First-principles data

[DFT (LDA)] perovskite SrTiO3 with 1 Hf for Ti in 4 formula units, (111) film at -2% biaxial strain, space group P1 (remark: not checked against measurements; for one orientation of the dopants): calculated band gap = 2.10 eV
[DFT (PBEsol)] P21/c monoclinic phase of ZrO2 with Er dopants at 6.25% of cation sites and charge-neutralizing O vacancies at 1.56% of sites, coherent with the (001) plane of the polar phase at 0% biaxial strain, in its own most stable orientation, one SQS supercell (Zr30Er2O63) (remark: not checked against measurements; 4f levels left out): calculated band gap (counting any defect levels) = 3.62 eV
[HSE06 on r²SCAN+rVV10 geometries] rutile TiO2 with 2 Y for Ti and 1 O vacancy in 8 formula units, lowest arrangement found, (110) film at -2% biaxial strain, space group P1 (remark: not checked against measurements; for one orientation of the dopants): calculated band gap = 4.35 eV
[DD-PBE0 on r²SCAN+rVV10 geometries] CaHfO3 (perovskite), (001) epilayer with +2% biaxial strain, sp. gr. P21/m (remark: not checked against measurements): calculated band gap = 6.62 eV